Simulation summary

Measurements on BeI2 (Ibam) find a refractive index of 1.988 (orthorhombic, at 589 nm, greatest principal value). We ran r²SCAN shifted to the HSE06 gap with spin–orbit coupling on SiS2-type BeI₂ and found that its RI at 589 nm (along a) is 2.01, its n (E ∥ b, λ = 589 nm) is 2.02 and its n (E ∥ c, λ = 589 nm) is 2.09.
When hexagonal CsMnH₃ (P6₃/mmc) is calculated with r²SCAN shifted to the HSE06 gap, the ordinary-ray index of refraction at a wavelength of 589 nm is 1.94 and the n (E ∥ c, λ = 589 nm) is 2.24.
We ran r²SCAN+rVV10 shifted to the HSE06 gap on C2H7N4SBr (P-1) and found that its index of refraction at 589 nm along a principal axis tilted 45° from a is 1.64, its real part of the refractive index at 589 nm with the electric field 30° off the b axis is 1.92 and its refractive index at 589 nm at 33° to the c axis is 2.01.
We ran r²SCAN+rVV10 shifted to the HSE06 gap on triclinic KAg₂CeCl₈ (P1̄) and found that its index of refraction at 589 nm along a principal axis tilted 22° from a is 0.57, its refractive index at 589 nm at 39° to the c axis is 2.00 and its real part of the refractive index at 589 nm with the electric field 14° off the b axis is 2.14.